We ran HSE06-D3(BJ)//r2SCAN+rVV10 with a ωB97M-V cluster correction on the etch step (*O)3Si(OH) + H2O(g) + H2O(g) → (*O)2Si(OH)2 + *OH + H2O(g) (H2O breaking the Si-O back bond, with a second H2O as the proton's relay) on α-quartz SiO2(10-10) with 7.6 vicinal silanols per nm² (1.31 nm² cell) (remark: r2SCAN+rVV10 missed its lab check on barriers; a lower path may exist) and found that its E(TS) − E(adsorbed reactants) is 2.44 eV, its transition-state energy minus the sum of the isolated reactant energies is 1.20 eV and its reverse barrier from the adsorbed products is 0.07 eV.
When the reaction O-H* + ZrCp(NMe2)3 → O-Zr(C5H5)(NMe2)2* + HNMe2 (first ligand exchange) on amorphous InGaZnO4 with 6.9 OH per nm² (1.16 nm² cell) is calculated with rev-vdW-DF2//r2SCAN+rVV10 (remark: r2SCAN+rVV10 missed its lab check on barriers; a barrierless path may exist; a higher saddle may lie on the way; one patch of a glass that a learned potential made), the E(TS) − E(adsorbed reactants) is 1.08 eV, the energy of the activated complex with the isolated reactants taken as zero is -1.18 eV, the reverse barrier from the adsorbed products is 0.69 eV and the overall barrier height including desorption, max(Ej − Ei) over all states i and later states j is 1.08 eV.
We ran HSE06-D3(BJ)//r2SCAN+rVV10 on the reaction NH3(g) + C2H5* → NH2* + C2H6(g) (exchange with a surface group; the molecule's H atom bonds to the surface group's C atom, and the rest of the molecule stays on the surface) at a surface Ga atom on otherwise unpassivated GaN(10-10) surface (a neighbouring N bears H, 1.32 nm² cell) (remark: not checked against measurements) and found that its surface reaction barrier from the adsorbed reactant, E_act is 1.70 eV, its ΔE‡ measured from the infinitely separated reactants is 0.03 eV and its reverse barrier from the adsorbed products is 0.25 eV.
When the etch step CCl4(g) → CCl3 (on 1 Si) + Cl (on 1 Si), where the CCl3 is held only through its Cl, with no bond from its C to the surface (CCl4 breaking its C-Cl bond) on adsorbate-free 4H-SiC(11-20) (1.07 nm² cell) is calculated with HSE06-D3(BJ)//r2SCAN+rVV10 (remark: not checked against measurements), the forward activation barrier starting from the adsorbed reactant is 0.24 eV, the relative energy of the transition state, with the separated reactants as zero is -0.69 eV and the max_(i<j) (Ej − Ei) along the reaction path is 0.24 eV.
We ran RPBE//r2SCAN+rVV10 on the etch step SOCl2(g) → Cl (on 2 In) + SOCl (on 1 In and 1 O), with the surface's In-O parted (SOCl2 breaking its S-Cl bond) on bare bixbyite In2O3(111) (1.78 nm² cell) (remark: not checked against measurements) and found that its E(TS) − E(adsorbed reactants) is 0.18 eV, its transition-state energy minus the sum of the isolated reactant energies is 0.18 eV and its reverse barrier height is 1.60 eV.
When the etch step (*Si)2(*SiCl)SiCl + Cl(g) → (*Si)(*SiCl)SiCl2 + *Si• (Cl• breaking the Si-Si back bond; biaxially strained by +2%) on dimer-reconstructed Si(100)-(2×1) surface with each dimer atom capped by one Cl (1.23 nm² cell) is calculated with HSE06-D3(BJ)//r2SCAN+rVV10 with a CCSD(T) cluster correction (remark: this method missed its lab check on barriers; a barrierless path may exist; semilocal DFT tends to lower or remove radicals' barriers; the saddle may be that of another motion), the forward activation barrier starting from the adsorbed reactant is 0.07 eV and the activation energy of the reverse reaction is 1.33 eV.
When the etch step *RuF3 + *F → RuF4(g) (the Ru is an adatom, and takes F from the terrace) on (110) surface of RuAl with 1.0 terrace F per nm² (1.00 nm² cell) is calculated with r2SCAN+rVV10 (remark: not checked against measurements; a higher saddle may lie on the way; r2SCAN+rVV10's magnetism here may be an artefact), the kinetic barrier is 1.23 eV.
When the reaction O-H* + SiH2Cl2 → O-SiH2Cl* + HCl (first ligand exchange) on Ge(100)-(2×1), with one OH and one H on each dimer, and every OH on the same side of the row (1.28 nm² cell) is calculated with HSE06-D3(BJ)//r2SCAN+rVV10 (remark: r2SCAN+rVV10 missed its lab check on barriers), the surface reaction barrier from the adsorbed reactant, E_act is 0.23 eV, the ΔE‡ measured from the infinitely separated reactants is -0.37 eV, the reverse barrier from the adsorbed products is 0.46 eV and the energetic span δE, max(Ej − Ei) with state j after state i, desorption included is 0.47 eV.
When the ligand transfer F* + Zn(C2H5)2 → C2H5* + ZnF(C2H5), which hands C2H5 to a top Hf atom (originally bonded to 6 F) on HfF4(100) slab (1.52 nm² cell) is calculated with rev-vdW-DF2//r2SCAN+rVV10 (remark: r2SCAN+rVV10 missed its lab check on barriers; a higher saddle may lie on the way; the barrier may be largely the molecule's release from another site), the forward activation barrier starting from the adsorbed reactant is 0.32 eV, the relative energy of the transition state, with the separated reactants as zero is -0.26 eV, the reverse barrier from the adsorbed products is 0.39 eV and the highest overall barrier between any state and a later state, with the desorption step counted is 1.59 eV.
When the reaction Ga(C2H5)3(g) + H* → Ga(C2H5)2* + C2H6(g) (exchange with a surface group; the molecule's C atom bonds to the surface group's H atom, and the rest of the molecule stays on the surface) at a surface Al atom on H-precovered AlN(0001) (H on three top atoms in four, 1.00 nm² cell) is calculated with RPBE//r2SCAN+rVV10 (remark: not checked against measurements; a higher saddle may lie on the way; a lower path may exist; the saddle covers only a later part of the step), the activation barrier relative to an intermediate is 2.08 eV and the ΔE‡ measured from the infinitely separated reactants is 0.88 eV.
When the reaction CH3* + H* → CH4(g) (recombinative desorption) at two bonded surface atoms (In-CH3 and N-H) on otherwise unpassivated InN(11-20) surface (1.40 nm² cell) is calculated with ωB97M-V//r2SCAN+rVV10 (remark: r2SCAN+rVV10 missed its lab check on barriers; a higher saddle may lie on the way; the saddle covers only a later part of the step; the surface rearranged as it relaxed), the ΔE‡ is 1.92 eV.
We ran r2SCAN+rVV10 on the reaction O-H* + Ta(NMe2)5 → O-Ta(NMe2)4* + HNMe2 (first ligand exchange) on chlorinated α-Al2O3(0001), with 5.1 terminal Cl and 5.1 bridging OH per nm² (1.37 nm² cell) (remark: this method missed its lab check on barriers; a higher saddle may lie on the way) and found that its activation barrier relative to an intermediate is 4.16 eV, its ΔE‡ measured from the infinitely separated reactants is 1.54 eV and its reverse activation energy from an intermediate is 3.19 eV.